Computed values

formula	system	method	remark	result
4H-SiC	Si-on-C antisite neighboring a substitutional Al impurity at the Si site, 4H polytype, charge +1, on the Si site with 4 C at 1.88 to 1.89 Å and the C site with 4 Si at 1.89 Å, atom: Si with 3 Si at 2.19 to 2.20 Å and 1 Al at 2.47 Å, part of the defect	DFT (r2SCAN)	-	Bader charge of Si (ground state) -1.21 e
adsorbate-free CoSi2(111) cut to expose an intact Si-Co-Si sandwich layer	surface Si atom (bonded to H, 3 Co and 3 Si, and to Si of the adsorbate; 0.1 Å below the adsorbate-free surface's top heavy atom) beside intact adsorbed SiH3, coverage 0.91 per nm²	r²SCAN on r²SCAN+rVV10 geometries	-	Bader charge of Si (ground state) 0.85 e; Bader charge of Si (with the core hole, counting its charge) -0.20 e
β-Si3N4 (0001) with surface densities of 6.0 nm⁻² for NH2 and 6.0 nm⁻² for NH	Si atom (in a molecule with no bond to the surface; bonded to 2 H and 2 N) of intact adsorbed SiH2(NEt2)2, coverage 0.67 per nm²	r²SCAN on r²SCAN+rVV10 geometries	-	Bader charge of Si (ground state) 2.86 e; Bader charge of Si (with the core hole, counting its charge) 2.44 e; adsorbate's gain of Bader electrons with the core hole (which overstates the charge transfer) 0.06
surface-hydroxylated anatase TiO2(001) (4.7 OH_t/nm²)	Si atom (bonded to N and 3 C) of intact adsorbed trimethyl(pyrrolidino)silane, coverage 0.78 per nm²	r²SCAN on r²SCAN+rVV10 geometries	the real surface's full reconstruction is left out; at best metastable, as a reacted form is lower	Bader charge of Si (ground state) 2.84 e; Bader charge of Si (with the core hole, counting its charge) 2.07 e; adsorbate's gain of Bader electrons with the core hole (which overstates the charge transfer) 0.12
bare NiSi(010), in the setting Pnma, whose b is the shortest axis	surface Si atom (bonded to 4 Ni and Si, and to O of the adsorbate; level with the adsorbate-free surface's top heavy atom) beside intact adsorbed dicobalt hexacarbonyl tert-butylacetylene, coverage 0.44 per nm²	r²SCAN on r²SCAN+rVV10 geometries	the thin slab distorts; the surface is metastable, as it has a lower form; partly dissociated, with a bond stretched by over 18%; a bond of the surface opens	Bader charge of Si (ground state) 1.05 e; Bader charge of Si (with the core hole, counting its charge) 0.33 e
hydroxylated monoclinic ZrO2(-111), with 4.5 bridging OH per nm²	Si atom (bonded to C and 2 Cl, and to 2 O of the surface) of intact adsorbed Si(nPr)Cl3, coverage 0.75 per nm²	r²SCAN on r²SCAN+rVV10 geometries	partly dissociated, with a bond stretched by over 18%; at best metastable, as a reacted form is lower; a bond of the surface opens	Bader charge of Si (ground state) 2.90 e; Bader charge of Si (with the core hole, counting its charge) 2.26 e; adsorbate's gain of Bader electrons with the core hole (which overstates the charge transfer) 0.42
Si0.5Ge0.5(100)-(2×1) slab whose dimer atoms each carry one H	surface Si atom (bonded to 3 Ge, and to Zr of the adsorbate; level with the adsorbate-free surface's top heavy atom) beside the adsorbed product of the step Si-H* + ZrCl4 → Si-ZrCl3* + HCl, coverage 0.82 per nm²	r²SCAN on r²SCAN+rVV10 geometries	one random arrangement of the alloy; the product may have lower forms	Bader charge of Si (ground state) -0.08 e; Bader charge of Si (with the core hole, counting its charge) -0.81 e
dried amorphous SiO2, with strained, exposed Si and 1.4 free OH per nm²	surface Si atom (bonded to 4 O, and to N of the adsorbate; 1.5 Å below the adsorbate-free surface's top heavy atom) beside intact adsorbed (3-aminopropyl)triethoxysilane, coverage 0.69 per nm²	r²SCAN on r²SCAN+rVV10 geometries	one small patch, and a learned potential made the glass; the surface is metastable, as it has a lower form	Bader charge of Si (ground state) 3.21 e; Bader charge of Si (with the core hole, counting its charge) 3.27 e